{"compound": "amorphous indium gallium zinc oxide with an atomic ratio of In:Ga:Zn = 10:1:1", "system": "O atom (bonded to 4 In at 2.13 to 2.32 Å), pristine structure from quench run 5", "method": "LAK on r²SCAN geometries", "remark": "such values missed their lab check; a learned potential made the glass", "¹⁷O quadrupole coupling constant (C_Q) [MHz]": -0.71}
{"compound": "initially bare Ge(100), with buckled dimers (p(2×2)), then modified (added F: 1.6 per nm²)", "system": "recoil ejection of GeF from the surface, kick along the outward normal to the group GeF as a whole, which has 3 Ge-Ge bonds to the surface and whose Ge lies 1.68 Å below the highest atom, 1.28 nm² cell at 0 K", "method": "RPBE on r²SCAN geometries", "remark": "the same calculation in r2SCAN missed its lab check on differences between elements' cohesive energies", "energy cost of removing a neutral GeF group with both fragment and surface held rigid [eV]": 3.52}
{"compound": "bare m-HfO2(001) surface", "system": "Al atom (bonded to O and 2 C, and to O of the surface) of intact adsorbed AlMe2(OiPr), 0.95 nm⁻² coverage", "method": "r²SCAN ΔSCF on r²SCAN+rVV10 geometries", "remark": "not checked against measurements; the surface is metastable, as it has a lower form; at best metastable, as a reacted form is lower; a bond of the surface opens", "Al 2p3/2 binding energy shift vs. gaseous dimethylaluminum isopropoxide (reference Al bonded to O and 2 C) [eV]": -0.99, "initial-state part of the Al 2p3/2 shift (relative to Al bonded to O and 2 C in gaseous AlMe2(OiPr)) [eV]": 0.29, "ΔBE_fs(Al 2p3/2) relative to Al bonded to O and 2 C in gas-phase AlMe2(OiPr) [eV]": -1.28}
{"compound": "fluorinated bixbyite Y2O3(111) bearing 3.1 F per nm² in bridging sites", "system": "recoil ejection of O from the surface, O sitting 1.78 Å below the top atom, 4-fold coordinated to substrate Y, one run after a 12.23 eV kick straight out along the normal, lateral cell area 1.94 nm², 0 K", "method": "r²SCAN molecular dynamics", "height of the O atom above its initial position at 40.02 fs [Å]": 3.52, "height of the O atom above its initial position at 49.1 fs [Å]": 4.03, "height of the O atom above its initial position at 59.05 fs [Å]": 4.54, "height of the O atom above its initial position at 69.78 fs [Å]": 5.04}
{"compound": "Ni/Ag(111) (single adatom, 3% biaxial tensile strain)", "method": "DFT-PBEsol", "remark": "not checked against measurements", "minimum activation energy for surface diffusion by hopping [eV]": 0.070}
{"compound": "zinc-blende boron nitride", "system": "vanadium substituting for B, charge +1, spin 1/2, about D2d symmetry, nucleus: V with 4 N at 1.79 Å, part of the defect and with the most spin", "method": "PBEsol on HSE06 geometries", "remark": "not checked against measurements; not a gapped ground state in this method", "vanadium-51 quadrupolar coupling C_Q [MHz]": -4.37}
{"compound": "reaction Ni(CH2CHCH2)(Cp)* → Ni(Cp)* + CH2CHCH2* on Ni/Si-terminated NiSi(111) precovered with 7.8 Ni per nm²", "system": "cell cross-section 1.16 nm^2", "method": "harmonic transition-state theory on optB88-vdW//rev-vdW-DF2", "remark": "the same calculation in rev-vdW-DF2 missed its lab check on clean surfaces' barriers; the barrier may be far too high, as the top wasn't joined to the reactant; a lower path, on which other bonds change too, may exist; no saddle, as the path falls straight to the products; may be too fast, as any rise to the separated fragments isn't counted", "log10 of the reactive sticking coefficient at 300 °C": 0.0}
{"compound": "the intermediate in the aqueous cleavage of the Si-Sb bond of SiH2(OH)-SbH2 (a cluster model of antimony-doped silicon) by water (helped by H3PO4)", "system": "3 further explicit waters, etchant at 1 mol/L, direct path with no adduct; at this point: with the bond broken and a new group on the center", "method": "ωB97M-V/SMD//B3LYP-D4", "central Si atomic charge (IAO) [e]": 1.38, "IAO charge on the leaving Sb [e]": -0.48}
{"compound": "the aqueous cleavage of the Si-Ge bond of SiH(GeH3)2-GeH3 (a cluster model of SiGe) by HF2⁻ with NH4⁺", "system": "3 further explicit waters, etchant at 1 mol/L, its parts already together, an alternative to the lowest path found, associative path", "method": "ωB97M-V/C-PCM//B3LYP-D4", "remark": "this method missed its lab check; ωB97M-V's barriers for Ge and SiGe are far above those from measured etch rates", "effective activation Gibbs energy at 25 °C (maximum rise above the lowest preceding minimum, reactants included) [kJ mol⁻¹]": 105.3}
{"compound": "antimony tritelluride", "system": "Te recoil, tetradymite-type (R-3m), 3-fold Sb coordination of the PKA, 140 atoms, 0 K, r2SCAN+rVV10 lattice constants, PKA direction [0.93 -1 0.07 -0.01] in four-index hexagonal notation, 36° from the nearest PKA→neighbour bond vector, passing 1.8 Å from the Sb atom 2.4 Å along its path, one run with E_PKA = 8.29 eV", "method": "RPBE on r²SCAN geometries", "remark": "not checked against measurements", "E_stored (relaxed defect configuration) [eV]": 3.24}
{"compound": "Cl interstitial in amorphous Ga-Zn-O (Ga:Zn = 2:1)", "system": "site-averaged", "method": "DD-PBE0", "remark": "a learned potential made the glass; not checked against measurements; a lower hop is often missed; one hop doesn't show how mobile it is", "minimum hopping barrier E_b of Cl in charge state -1 [eV]": 1.32}
{"compound": "amorphous Ga-Zn oxide (Ga:Zn = 1:1)", "system": "O atom (of those within 4 Å) whose 1s level changes most at an O vacancy (charge +2)", "method": "LAK with a full core hole on r²SCAN geometries", "remark": "such values missed their lab check; a learned potential made the glass; most sites include a lasting rearrangement of the glass", "photon energy at which the O K-edge absorption cross-section rises to 0.25 Mb (mean of the 5 sites where the absorber is bonded to 3 Ga, 1 eV broadening, calibrated on the experimental ZnO peak) [eV]": 532.52, "mean E_onset at the O K edge (5 sites bonded to 3 Ga + 1 Zn, threshold 0.25 Mb, broadening 1 eV, calibrated to expt. ZnO peak) [eV]": 533.14, "mean E_onset at the O K edge (7 sites bonded to 1 Ga + 2 Zn, threshold 0.25 Mb, broadening 1 eV, calibrated to expt. ZnO peak) [eV]": 531.76, "36-site mean of the normalised first moment M_1/M_0 of the O K-edge XAS (528–548 eV integration window, 1 eV broadening, calibrated against the measured ZnO peak) [eV]": 538.59, "O K-edge XANES centroid energy (min. of 36 sites, range 528–548 eV, broadening 1 eV, calibrated to the expt. ZnO peak) [eV]": 538.24, "highest of 36 site-resolved oxygen K-edge absorption centroids (taken from 528 to 548 eV, spectra broadened by 1 eV and calibrated to the experimental ZnO peak) [eV]": 538.98}
{"compound": "Ga7AlAs8", "space_group": "F-43m", "system": "Re on Ga's site, an ordered alloy, on the 4a site with 4 As neighbours at a mean 2.46 Å", "method": "r²SCAN with HSE06 band edges", "remark": "a charge may not be stable", "most positive stable charge state [e]": 2}
{"compound": "alpha-quartz germanium oxide", "system": "Al substituting for Ge adjacent to P substituting for Ge, charge +1, spin 1/2, about C1 symmetry, nucleus: Al with 4 O at 1.69 to 1.85 Å, part of the defect, 1.85 Å from the atom with the most spin", "method": "DFT-HSE06", "remark": "HSE06, which gave the structure, may spread the hole too far; the isotropic part lacks core polarization", "smallest-magnitude principal value of the ²⁷Al hyperfine tensor [MHz]": -25.1, "²⁷Al principal hyperfine constant A_ii (middle in magnitude) [MHz]": -27.6, "largest-magnitude principal component of A(²⁷Al) [MHz]": -28.4}
{"compound": "HfZrO4", "space_group": "Cmmm", "system": "Ag on Zr's site", "method": "DFT-r2SCAN", "Bader charge of the Ag atom in charge state +1 [e]": 1.60, "Bader charge of the Ag atom in charge state 0 [e]": 1.47, "Bader charge of the Ag atom in charge state -1 [e]": 1.31, "Bader charge of the Ag atom in charge state -2 [e]": 1.09, "Bader charge of the Ag atom in charge state -3 [e]": 0.71}
{"compound": "cubic copper", "space_group": "Fm-3m", "system": "Mg_Cu–P_Cu defect pair, 108-site cell, d_pair = 3.58 Å, site-to-site distance 3.57 Å, 4 host neighbors in common", "method": "RPBE on rescaled r²SCAN geometries", "remark": "the same calculation in r2SCAN missed its lab check on indium's pairs in Cu and Ag; may not be converged with the k-mesh", "binding energy (positive for attraction) [eV]": 0.000}